InBi3SSeTe4 (space group Cm)
functional: r2SCAN+D3(BJ)
E_mix (ref. In4SSeTe4 and Bi4SSeTe4, both Cm): 14.28 meV/atom